{"formula": "Sc2NiIr", "sg": "No. 225", "xc": "DFT-r2SCAN", "wavelength at the reflectance minimum [nm]": 520, "reflectance at the dip [%]": 30}
{"formula": "Nb5Mo4Ir", "sg": "P4/mmm", "case": "193Ir Mössbauer spectrum", "xc": "DFT-r2SCAN", "δ_IS (Ir, rel. to Ir metal) [mm/s]": 1.47}
{"formula": "YPt4Au8", "sg": "I4/mmm", "xc": "DFT-r2SCAN", "lightness (L*)": 79, "a* (CIELAB colour)": 1, "color parameter b*": 3, "CIELAB chroma C*": 3}
{"formula": "ScZrTi", "sg": "No. 187", "xc": "DFT-r2SCAN", "local magnetic moment on Sc [μB]": -0.05, "local magnetic moment on Zr [μB]": -0.13, "local magnetic moment on Ti [μB]": 0.59}
{"formula": "Nb6Mo5Si", "sg": "Immm", "xc": "DFT-r2SCAN", "mean Bader effective charge Q_B of Nb [e]": 0.65, "mean Bader effective charge Q_B of Mo [e]": -0.56, "mean Bader effective charge Q_B of Si [e]": -1.08}
{"formula": "Sc2Zr4C3S3", "sg": "No. 15", "xc": "DFT-r2SCAN", "Sc 3d partial density of states at the Fermi level per eV per Sc atom": 0.48, "Zr 4d partial density of states at the Fermi level per eV per Zr atom": 0.72, "C 2p partial density of states at the Fermi level per eV per C atom": 0.081, "S 3p partial density of states at the Fermi level per eV per S atom": 0.063}
{"formula": "Y6RhZn5", "sg": "Cmmm", "xc": "DFT-r2SCAN", "ε_1 at 633 nm": 0.35, "dielectric loss factor ε″ at 633 nm wavelength": 13}
{"formula": "Rb2Hg2PtBr8", "sg": "No. 12", "xc": "r2SCAN+rVV10", "ΔH_f [eV per atom]": -1.0}
{"formula": "ZrAu2Zn6", "sg": "C2/m", "xc": "DFT-r2SCAN", "nearest-neighbour spacing d(Zn–Zn) [angstrom]": 2.54, "shortest Au–Zn bond length [angstrom]": 2.62, "shortest Zr–Zn bond length [angstrom]": 2.83}
{"formula": "YCu6Ga6", "sg": "Immm", "xc": "DFT-r2SCAN", "volume per atom [A^3/atom]": 14}
{"formula": "Ba2YO3F", "sg": "No. 129", "xc": "r2SCAN shifted to the HSE06 gap", "lowest photon energy with direct absorption coefficient α_dir ≥ 1 μm⁻¹ [eV]": 5.49, "calculated optical absorption onset relative to E_g [eV]": 0.55, "lowest photon energy with direct absorption coefficient α_dir ≥ 10 μm⁻¹ [eV]": 6.27, "589 nm absorption coefficient due to k-conserving transitions [per μm]": 0.00, "ideal solar cell efficiency η (thickness L = 0.5 μm, direct absorption) [%]": 0.0}
{"formula": "Zr6FeZn5", "sg": "Immm", "xc": "DFT-r2SCAN", "mean Bader effective charge Q_B of Zr [e]": 1.15, "mean Bader effective charge Q_B of Fe [e]": -1.37, "mean Bader effective charge Q_B of Zn [e]": -1.10}
{"formula": "In2TiO5", "sg": "Cmcm", "xc": "DFT-r2SCAN", "indium 5s occupation number per atom": 0.5, "occupied In 5s band centre relative to the VBM [eV]": -4.74, "indium 5p occupation number per atom": 0.7, "occupied In 5p band centre relative to the VBM [eV]": -3.03, "titanium 3d occupation number per atom": 1.9, "occupied Ti 3d band centre relative to the VBM [eV]": -2.83}
{"formula": "Ca4IrZn3", "sg": "No. 25", "xc": "DFT-r2SCAN", "free-carrier plasma frequency [eV]": 3.52, "RMS Fermi velocity [×10⁵ m/s]": 4.63, "ρλ [×10⁻¹⁶ Ω m²]": 20.2, "plasma frequency along the direction where it is lowest [eV]": 2.38, "maximum plasma energy ħω_p [eV]": 4.59, "figure of merit ρλ along the optimal transport axis [×10⁻¹⁶ Ω m²]": 13.4}
{"formula": "Ti6MnSe2", "sg": "No. 189", "xc": "DFT-r2SCAN", "width of the hyperbolic frequency range [eV]": 0.00, "absorptive part ε_2 of the interband dielectric function averaged from 800 to 2500 nm": 46}
{"formula": "ZrCoRhZn", "sg": "No. 216", "xc": "DFT-r2SCAN", "maximum spin moment within an atomic sphere [μB]": 1.17}
{"formula": "NiTa3S6", "sg": "No. 182", "xc": "DFT-r2SCAN", "nickel 3d occupation number per atom": 8.6, "barycentre of the filled part of the Ni 3d band referenced to the Fermi energy [eV]": -2.75, "tantalum 5d occupation number per atom": 4.0, "sulfur 3p occupation number per atom": 4.5, "barycentre of the filled part of the S 3p band referenced to the Fermi energy [eV]": -4.12}
{"formula": "Y2Co3", "sg": "No. 64", "xc": "DFT-r2SCAN", "mean Bader basin volume V_Bader of Y [Å^3]": 16.1, "mean Bader basin volume V_Bader of Co [Å^3]": 19.4}
{"formula": "Y4MgRu2Cu", "sg": "No. 166", "xc": "DFT-r2SCAN", "absorption cross section per particle volume (C_abs/V) for a small sphere immersed in water, 400 to 700 nm [μm²/μm³]": 18, "absorption cross section per particle volume (C_abs/V) for a small sphere immersed in water, 700 to 1350 nm [μm²/μm³]": 7.0}
{"formula": "C12H22Cl2CoN2O12", "sg": "No. 2", "xc": "r2SCAN+U+rVV10", "local magnetic moment on Co [μB]": 2.65}
{"formula": "Mg2AuZn", "sg": "No. 63", "xc": "DFT-r2SCAN", "interband ε_2 at 0.5 eV": 56, "interband ε_2 at 0.75 eV": 39, "interband ε_2 at 1 eV": 53, "interband ε_2 at 1.25 eV": 59, "interband ε_2 at 1.5 eV": 49, "interband ε_2 at 2 eV": 24}
{"formula": "Zr4ZnSb", "sg": "P4/mcc", "case": "121Sb Mössbauer spectrum", "xc": "DFT-r2SCAN", "isomer shift (IS) at the Sb site relative to InSb [mm/s]": 1.47, "Sb quadrupole coupling constant [mm/s]": -11.81, "antimony electric field gradient (V_zz) [×10²¹ V/m²]": 26.9, "asymmetry parameter of the electric field gradient at Sb": 0.00}
{"formula": "CrPaF6", "sg": "No. 139", "xc": "r2SCAN+U", "ΔH_f [eV per atom]": -3.5}
{"formula": "KNa2CeBr6", "sg": "No. 146", "xc": "r2SCAN+U", "energy above the convex hull [meV per atom]": 28, "density [g/cm^3]": 3.40}